Computed values

We ran DFT (r2SCAN) on cobaltous sulfide in #83 and found that its formation enthalpy is -0.36 eV atom⁻¹. Experiment gives CoS (α) a formation enthalpy of -19.8 kcal/mol (298 K).

When K₅NaH₆ in #12 is calculated with DFT (r2SCAN), the main component V_zz of the EFG tensor at Na is -0.189 ×10²¹ V/m², the electric field gradient asymmetry η at the sodium nucleus is 0.25, the unsigned quadrupole coupling constant (QCC) of Na is 0.474 MHz and the highest ν_NQR(Na) is 0.240 MHz.

We ran DFT (r2SCAN) on Sc2AlCrS6 in R3 and found that its in-plane (ab) electron effective mass is 2.3 m_0 and its c-axis electron effective mass is 1.6 m_0.

When Ra₂NiCoS₄ in #99 is calculated with DFT (r2SCAN), the main component V_zz of the EFG tensor at Ni is 2.18 ×10²¹ V/m², the electric field gradient asymmetry η at the nickel nucleus is 0.22, the unsigned quadrupole coupling constant (QCC) of Ni is 8.54 MHz, the highest ν_NQR(Ni) is 4.31 MHz, the main component V_zz of the EFG tensor at Co is -4.69 ×10²¹ V/m² and the electric field gradient asymmetry η at the cobalt nucleus is 0.90.

When FePt₈Zn₂ in #12 is calculated with DFT (r2SCAN), the N(E_F) is 0.80 per eV per atom.

We ran r2SCAN+rVV10 on Cu₆TaVTe₈ in #115 and found that its shear modulus μ is 23.6 GPa, its Young's modulus is 58.7 GPa, its Poisson ratio is 0.24, its mass per unit volume is 6.70 g/cm³, its B is 37.7 GPa and its universal anisotropy is 0.01.

We ran DFT (r2SCAN) on Ta₂Ge in #140 and found that its imaginary part of the interband dielectric function at 0.5 eV is 54, its imaginary part of the interband dielectric function at 0.75 eV is 42, its imaginary part of the interband dielectric function at 1 eV is 29, its imaginary part of the interband dielectric function at 1.25 eV is 23, its imaginary part of the interband dielectric function at 1.5 eV is 21 and its imaginary part of the interband dielectric function at 2 eV is 22.

We ran DFT (r2SCAN) on La₂Ag₂In in #127 and found that its ε_1 at 633 nm is -3.0 and its dielectric loss factor ε″ at 633 nm wavelength is 17.

We ran hybrid DFT (HSE06) on K₂VF₆ in #12 and found that its calculated minimum direct band gap is 3.23 eV.

We ran DFT (r2SCAN) on YPb₂ in #63 and found that its 44 component of the elastic stiffness tensor in Voigt notation is 29.3 GPa, its 55 component of the elastic stiffness tensor in Voigt notation is 52.7 GPa and its 66 component of the elastic stiffness tensor in Voigt notation is 29.2 GPa.

When Mg2Zn6Ga in P-3m1 is calculated with DFT (r2SCAN), the average Bader charge of Mg is 1.56 e, the average Bader charge of Zn is -0.35 e and the average Bader charge of Ga is -0.98 e.

When Ta₂V₄C₃P₃ in #15 is calculated with DFT (r2SCAN), the bare intraband plasma frequency ħω_p is 3.37 eV, the minimum principal-axis bare plasma energy ħω_p,min is 3.23 eV, the position of the lowest plasmon resonance is 22.51 eV, the α_s (opaque sample) is 45 %, the visible light transmission (VLT) through a 10 nm film is 24 % and the spectral width of the hyperbolic regime is 0.00 eV.

When Cs₂Hg₃Ge₂S₈ in #2 is calculated with r2SCAN+rVV10, the 24 component of the elastic stiffness tensor in Voigt notation is -4.2 GPa, the 25 component of the elastic stiffness tensor in Voigt notation is -0.9 GPa, the 26 component of the elastic stiffness tensor in Voigt notation is -4.4 GPa, the 34 component of the elastic stiffness tensor in Voigt notation is 6.1 GPa, the 35 component of the elastic stiffness tensor in Voigt notation is 0.6 GPa and the 36 component of the elastic stiffness tensor in Voigt notation is 1.0 GPa.

When diindium trisulfide in #12 is calculated with DFT (r2SCAN), the formation enthalpy is -0.73 eV atom⁻¹. Experimentally, In2S3 (I41/amd) has a formation enthalpy of -85 kcal/mol (298 K).

We ran DFT (r2SCAN) on LaRu₂Si in #63 and found that its 44 component of the elastic stiffness tensor in Voigt notation is 42.9 GPa, its 55 component of the elastic stiffness tensor in Voigt notation is 77.1 GPa and its 66 component of the elastic stiffness tensor in Voigt notation is 32.9 GPa.

When Ir2B3 in C2/m is calculated with DFT (r2SCAN), the ħω_p is 3.77 eV, the root-mean-square Fermi velocity is 4.28 ×10⁵ m/s, the ρ_0 × λ is 15.8 ×10⁻¹⁶ Ω m², the minimum unscreened plasma frequency is 3.10 eV, the maximum Drude plasma frequency is 4.45 eV and the resistivity × MFP along the best axis is 11.8 ×10⁻¹⁶ Ω m².